DFT results

r²SCAN gives LiFe3O6 in R3 a density of 4.73 g/cm³, an energy above competing phases of 10 meV/atom and a cohesive energy of 4.88 eV/atom.

r²SCAN predicts that Ge1 Ni1 in P4/nmm, tetragonal has a density of 8.41 g/cm³, an energy above competing phases of 122 meV/atom, a cohesive energy of 4.41 eV/atom and a states at Fermi level of 0.29 per eV per atom.

r²SCAN predicts that CaAuAl3 in I4mm has a density of 5.23 g/cm³, an energy above competing phases of -25 meV/atom, a cohesive energy of 3.80 eV/atom and a states at Fermi level of 0.34 per eV per atom.

r²SCAN predicts that B2 Ni2 Pa1 in C2/c, monoclinic has a density of 10.26 g/cm³, an energy above competing phases of 75 meV/atom, a cohesive energy of 6.09 eV/atom and a states at Fermi level of 0.70 per eV per atom.

r2SCAN+rVV10 gives Tl2TeSe4 in C2/m a density of 6.94 g/cm³ and a cohesive energy of 2.80 eV/atom.

r2SCAN+rVV10 gives Co1 Cs2 Ga1 O4 in P1, triclinic a density of 5.42 g/cm³, an energy above competing phases of 23 meV/atom and a cohesive energy of 4.37 eV/atom.

r²SCAN gives ThNi2B2C in I4/mmm a density of 9.26 g/cm³, a cohesive energy of 6.39 eV/atom and a states at Fermi level of 0.54 per eV per atom.

r²SCAN predicts that Fe5NiAs6 in C2/m has a density of 7.53 g/cm³, a cohesive energy of 3.87 eV/atom and a states at Fermi level of 0.296 per eV per atom.

r²SCAN gives Cu1 Mn1 S2 in Pna21, orthorhombic a density of 3.99 g/cm³, an energy above competing phases of 25 meV/atom, a cohesive energy of 3.94 eV/atom and a states at Fermi level of 0.40 per eV per atom.

GGA-PBE predicts that Fe2 In1 Sn3 in Fmm2, orthorhombic has a density of 8.39 g/cm³, an energy above competing phases of 37 meV/atom, a cohesive energy of 3.57 eV/atom and a states at Fermi level of 0.67 per eV per atom.

r²SCAN gives NaBaSb in P63/mmc a density of 4.44 g/cm³, an energy above competing phases of 40 meV/atom and a cohesive energy of 2.92 eV/atom.

r²SCAN gives As1 Ba3 Bi1 in R3c, rhombohedral a density of 4.85 g/cm³ and a cohesive energy of 3.47 eV/atom.